rigid-ion Morse (force field) gives NiO (nickel(II) oxide) (R-3m) (-3% uniaxial strain along [1-100]) a maximum zone-centre phonon frequency ω_max of the modelled cell of 734.7 1/cm, a strain energy of 7.810 meV per atom and a uniaxial tensile stress (negative in compression) of -9.050 GPa.

r²SCAN gives ordered Ba₀.₅Sr₀.₅Nb₂O₆ (P2/m) a maximum zone-centre phonon frequency ω_max of the modelled cell of 844.9 1/cm.

PET-OMAD-S (machine-learned potential) gives Co2 Ta1 Ti3 (Fmm2) a maximum zone-centre phonon frequency ω_max of the modelled cell of 279.1 1/cm and a ΔE_mix vs. I4/mcm Ta₂Co and I4/mcm Ti₂Co of 11.12 meV per atom.

HISS gives ordered AlAs₀.₅P₀.₅ (P-4m2) a maximum zone-centre phonon frequency ω_max of the modelled cell of 431.0 1/cm.

r²SCAN predicts that ordered Cd₀.₅Hg₀.₅S₀.₇₅Te₀.₂₅ (Pm) has a maximum zone-centre phonon frequency ω_max of the modelled cell of 272.3 1/cm.

HISS gives Al3 Fe1 Pd2 (P-3m1) (remark: not the ground state; doubtful) a maximum zone-centre phonon frequency ω_max of the modelled cell of 304.7 1/cm and a ΔE_mix vs. Pm-3m FeAl and Pm-3m PdAl of -53.42 meV per atom.

r²SCAN gives ordered Ag₂Si₀.₅Ge₀.₅Se₀.₅S₂.₅ (Cm) a maximum zone-centre phonon frequency ω_max of the modelled cell of 560.9 1/cm and a ΔE_mix vs. Cm Ag₄SiGeSe₆ and Cm Ag₄SiGeS₆ of -6.693 meV per atom.

GGA-PBEsol gives B2 RuGa (Pm-3m) a maximum zone-centre phonon frequency ω_max of the modelled cell of 263.5 1/cm, a νH of 0.303, a polycrystalline longitudinal elastic wave velocity vl of 5.864 km s⁻¹, an isotropic aggregate VS of 3.119 km s⁻¹ and a Debye temperature derived from elastic moduli of 437.0 K.

PET-OMat-S (machine-learned potential) gives Fe2NiSi (Imm2) a maximum zone-centre phonon frequency ω_max of the modelled cell of 319.3 1/cm.

r²SCAN gives Cu2 Hg1 Se4 Si1 (I-42m) a maximum zone-centre phonon frequency ω_max of the modelled cell of 404.2 1/cm.

GGA-PBEsol gives Br1 Cd1 La1 O2 (I4mm) a maximum zone-centre phonon frequency ω_max of the modelled cell of 547.3 1/cm.

PET-OMat-S (machine-learned potential) gives Al3 As1 In1 N2 P1 (Cm) a maximum zone-centre phonon frequency ω_max of the modelled cell of 623.6 1/cm and a ΔE_mix vs. Cm In₄N₂PAs and Cm Al₄N₂PAs of 81.28 meV per atom.

PET-MAD-S 1.6 (machine-learned potential) gives Ag1 Au1 Na2 (I-4m2) a maximum zone-centre phonon frequency ω_max of the modelled cell of 213.8 1/cm.

r²SCAN+D3(BJ) predicts that Sc4O4I3Br (Cm) has a maximum zone-centre phonon frequency ω_max of the modelled cell of 578.9 1/cm.

GGA-PBEsol gives BaAlGaB2O7 (R3) a maximum zone-centre phonon frequency ω_max of the modelled cell of 1280 1/cm.

r²SCAN+D3(BJ)-ATM gives P3 Rb1 (I4/mcm) a maximum zone-centre phonon frequency ω_max of the modelled cell of 824.2 1/cm.

r²SCAN gives ordered LaOBr₀.₅I₀.₅ (P4mm) a maximum zone-centre phonon frequency ω_max of the modelled cell of 524.0 1/cm.

MACE-MPA-0 (machine-learned potential) gives Ca3 Nb2 O9 Sr1 (P-3m1) a maximum zone-centre phonon frequency ω_max of the modelled cell of 853.3 1/cm.

HSE predicts that BaIn2Se4 (I422) has a maximum zone-centre phonon frequency ω_max of the modelled cell of 242.7 1/cm.

LDA gives Ba2 Bi2 Ca3 O2 (P-4m2) a maximum zone-centre phonon frequency ω_max of the modelled cell of 435.7 1/cm.

r²SCAN gives Hf2 Ni1 S4 (Cm) a maximum zone-centre phonon frequency ω_max of the modelled cell of 382.3 1/cm.

LDA predicts that SiS₂ (silicon disulfide) (P4₂/nmc) has a maximum zone-centre phonon frequency ω_max of the modelled cell of 641.4 1/cm.

HSE gives Hg4 Mg2 S5 Se1 (Cm) a maximum zone-centre phonon frequency ω_max of the modelled cell of 341.6 1/cm and a ΔE_mix vs. Cmc21 MgHg₂S₃ and Cmc21 MgHg₂Se₃ of 7.787 meV per atom.

GFN1-xTB (tight binding) gives Si1 Sn2 (C2/m) a maximum zone-centre phonon frequency ω_max of the modelled cell of 432.1 1/cm.